First-principles data

When PF3 on Co/Si-terminated CoSi2(110) is calculated with r2SCAN+rVV10//rev-vdW-DF2 (remark: the same calculation in rev-vdW-DF2 missed its lab check), the surface binding energy of the adsorbate, E_b (negative if bound) is -1.79 eV and the ΔE_f (vs. HF(g), PH3(g), H2(g)) is -3.19 eV.
When the gas-phase formation of Mo(NH2NH)Cl4 and HCl from MoCl5 and N2H4 by protonolysis is calculated with PBE0-D3(BJ)//ωB97X-D3(BJ) (remark: the same calculation in ωB97M-V missed its lab check on transition metals' reaction enthalpies), the enthalpy change of the reaction at 298 K is -56.1 kJ/mol.
We ran rev-vdW-DF2 on BH2 on the (111) surface of molybdenum and found that its shortest interfacial B–Mo bond, adsorbate B to surface Mo is 2.32 angstrom, its shortest interfacial H–Mo bond, adsorbate H to surface Mo is 1.97 angstrom and its length of the B–H bond in the adsorbed state is 1.28 angstrom.
We ran HSE06 on a Si dangling bond (backed by two Si and one O) with P in place of the Si near the interface of Al2O3 on Si(001) (0.6 Å inside the Si from interface 1, where its top (001) surface meets Al2O3) (remark: one site in one model; this method missed its lab check) and found that its thermodynamic charge-state transition energy (0/-1) from the top of the silicon valence band is 0.65 eV.
When the reaction BO* → B* + O* on Al-terminated Al3Ti(110) is calculated with rev-vdW-DF2 (remark: this method missed its lab check), the intrinsic activation energy of the surface step, from the adsorbed reactant is 1.25 eV.
We ran rev-vdW-DF2 on the reaction Ru(chd)* → Ru* + chd* on Ru(0001) (chd: 1,3-cyclohexadiene) (remark: this method missed its lab check) and found that its intrinsic activation energy of the surface step, from the adsorbed reactant is 0.52 eV.
When Si at the Σ3 (111)[1-10] symmetric tilt grain boundary (coherent twin) in fcc Rh (substituting for Rh, 1.33 solute atoms per nm²) is calculated with r2SCAN + Landauer transport (remark: this method missed its lab check on pure metals' clean boundaries; may not be converged), the ΔRA relative to the clean boundary is 0.0872 fΩ m², the specific resistance is 0.161 fΩ m², the mean reflection coefficient for electrons is 26.3 % and the G/A (Landauer) is 1.632 ×10¹⁵ S/m².
We ran PBEsol on the (42-61) twin interface in WC with the WC-type structure (remark: not checked against measurements; a lower structure may exist) and found that its specific grain boundary energy is 4.175 J/m^2.
When the Va_{Al}-H_{i} complex in rhombohedral lanthanum aluminate (space group R-3c) (minimum-energy configuration at every charge state) is calculated with DD-r2SCAN (remark: rough, as the host's stress is far from linear; not checked against measurements), the algebraically smallest eigenvalue of P_ij, the elastic dipole tensor, in the -2 charge state with E_F at the valence-band edge (positive if the crystal expands) is 5.5 eV, the intermediate principal value of the force dipole tensor (elastic dipole, positive for dilation of the crystal) in the -2 charge state, E_F at the valence band top is 10.8 eV and the P_1 in the -2 charge state for E_F = E_v (elastic dipole principal values ordered P_1 ≥ P_2 ≥ P_3, positive for dilatation of the crystal) is 11.1 eV.
We ran r2SCAN+rVV10 on rev-vdW-DF2 geometries on an ordered monolayer of the carboxylic acid C13H26O2 (R-COOH → RCOO* + ½ H2, R = dodecyl) on bare TiN(100) (3.74 molecules per nm², 1 per cell) (remark: not checked against measurements) and found that its ΔE_rxn per molecule (vs uncoated surface + gas, negative if favourable) is -3.48 eV and its bare-surface work function Φ_0 is 2.80 eV.
When gaseous SiMe3Br (name: bromotrimethylsilane) is calculated with ωB97X-D3(BJ), the zero-point energy correction is 3.070 eV.
When L12 YPd3 (space group Pm-3m) (structure optimized with r2SCAN) is calculated with PBEsol + Boltzmann transport with a constant relaxation time (remark: the same calculation in r2SCAN missed its lab check on Hall coefficients for a constant mean free path), the ordinary Hall coefficient for ω_cτ ≪ 1 at 295 K (R_H < 0 for electrons) is 0.988 ×10⁻¹⁰ m³/C.